Crystal  Symmetry  Method  Result
TiCrC  P-62m, hexagonal  r2SCAN meta-GGA  μ_Ti -0.22 Bohr magnetons; μ_Cr 1.37 Bohr magnetons
RbKNpF6  P-31c  r2SCAN meta-GGA  total magnetic moment per atom 0.00 μB per atom
BaSnP2Se8  P-3, trigonal  r2SCAN+rVV10 shifted to the HSE06 gap  n(0) 3.13; ε_inf 9.79; refractive index at 589 nm 3.06; zero-frequency electronic birefringence Δn(0) 0.052; birefringence at 589 nm 0.711; direct absorption onset at α = 1 μm⁻¹ 1.15 eV
Sc2AuSi  Amm2  r2SCAN meta-GGA  ε2 at 0.5 eV excluding the intraband (Drude) term 33; ε2 at 0.75 eV excluding the intraband (Drude) term 23; ε2 at 1 eV excluding the intraband (Drude) term 29; ε2 at 1.25 eV excluding the intraband (Drude) term 23; ε2 at 1.5 eV excluding the intraband (Drude) term 27; ε2 at 2 eV excluding the intraband (Drude) term 22
Rb4Be3O5  C2/c, monoclinic  r2SCAN shifted to the HSE06 gap  direct absorption onset at α = 1 μm⁻¹ 4.89 eV; theoretical offset of the absorption onset above the band gap 0.30 eV; direct absorption onset at α = 10 μm⁻¹ 6.19 eV; direct absorption coefficient at 589 nm 0.00 per μm; η_max of an ideal 0.5 μm thick solar cell (direct transitions only) 0.0 %
Pb2WO5  C2/m, monoclinic  r2SCAN meta-GGA  mean Pb Bader volume 23.3 Å^3; mean W Bader volume 11.8 Å^3; mean O Bader volume 16.5 Å^3
Pr3Au3Bi4  I-43d, cubic  r2SCAN+rVV10  average electron effective mass 0.20 m0
xilingolite (Pb3Bi2S6)  -  r2SCAN+rVV10  minimum bismuth–sulfur bond distance d_min 2.63 Å; minimum lead–sulfur bond distance d_min 2.76 Å